Simulation summary

* MgZnO2 (space group P-4m2): LDA (remark: without LO-TO splitting) ω$_{max}$(Γ) 560 1/cm
* BaCaTi2O6 (space group P4/mmm): PBEsol electron effective mass 0.55 m₀
* CdInAlO$_4$ (space group R3m), uniaxially strained by -1% along [0001]: PBE lattice parameter along the a axis 3.375 Å, lattice parameter c 27.00 Å, D$_{calc}$ 5.954 g/cm³, mean nearest-neighbour (NN) spacing 2.012 Å, shortest Al–X distance (X in the first shell) 1.847 Å, largest Al–ligand distance in the first coordination shell 1.949 Å
* ScBP2 (space group P-3m1), -1.5% uniaxial strain along [0001]: r²SCAN N(E) within ~0.2 eV of E$_F$ 0.422 states/eV per atom
* Ti$_3$Nb (space group Pm-3m): MS2 (remark: doubtful: it includes the strain energy of another functional's geometry) formation energy per atom 0.09 eV/atom
* ScGaAlInO$_6$ (space group R3), uniaxially strained by +1.5% along [0001]: LDA lattice parameter along the a axis 5.096 Å, lattice parameter c 13.80 Å, D$_{calc}$ 5.658 g/cm³, mean nearest-neighbour (NN) spacing 1.950 Å, shortest O–X distance (X in the first shell) 1.902 Å, largest O–ligand distance in the first coordination shell 2.264 Å
* Ga$_2$AlP$_3$ (space group P3m1), (0001) plane strained biaxially by +2%: r²SCAN energy difference ΔE with respect to the unstrained lattice 9.996 meV atom⁻¹, average in-plane stress (tensile positive) 3.843 GPa
* Zr$_2$SnMoTe$_8$ (space group P2/m): HSE06 (remark: not the ground state) calculated E$_{gap}$ 0.00 eV
* NiAs-type magnesium monosulfide: AM05 static dielectric constant ε$_0$ 13.6; vs observed: MgS (rock salt, Fm-3m): static permittivity 11
* SnSiGe$_2$ (space group Cm): PBEsol formation energy per atom 0.08 eV/atom
* RuCoVSi$_6$ (space group P3m1): PBE N(E) within ~0.2 eV of E$_F$ 0.520 states/eV per atom
* molybdenum rhenium sulfide Mo3ReS8 (space group Pmm2), (010)-plane biaxial strain: -2%: GFN1-xTB (tight binding) (remark: doubtful: it relaxed to a cell whose proportions differ from the given one's by over 8%) N(E) within ~0.4 eV of E$_F$ 0.231 states/eV per atom, energy difference ΔE with respect to the unstrained lattice 8.253 meV atom⁻¹, average in-plane stress (tensile positive) -3.736 GPa